Formula & Symmetry & Method & Remark & Result \\
\hline
zircon-type CrGdO$_4$ & - & hybrid DFT (HSE06) & - & calculated E$_g$ (direct) 1.82 eV \\
Ru$_2$BiYO$_7$ & Imma & DFT (r2SCAN) & - & calculated E$_g$ (direct) 0.27 eV \\
AuBi$_2$PrO$_4$ & P4/mmm & hybrid DFT (HSE06) & 4f levels left out & calculated E$_g$ (direct) 1.18 eV; calculated SOC-corrected band gap 1.06 eV \\
LiLaW2O8 & P-1 & hybrid DFT (HSE06) & - & calculated E$_g$ (direct) 5.13 eV \\
Ca2LaTaO6 & P21 & hybrid DFT (HSE06) & - & calculated E$_g$ (direct) 6.06 eV; calculated SOC-corrected band gap 5.89 eV \\
Mg$_4$Te$_3$S & Pmm2 & hybrid DFT (HSE06) & - & calculated E$_g$ (direct) 2.73 eV; calculated SOC-corrected band gap 2.55 eV \\
TiZrPb$_2$O$_6$ & P4mm & hybrid DFT (HSE06) & - & calculated E$_g$ (direct) 3.97 eV; calculated SOC-corrected band gap 3.19 eV; D$_{calc}$ 7.81 g/cm^3; decomposition energy ΔE$_d$ (compound minus competing phases) 29 meV/atom \\
In$_2$BaP$_2$ & P2$_1$/m & hybrid DFT (HSE06) & - & calculated E$_g$ (direct) 0.95 eV \\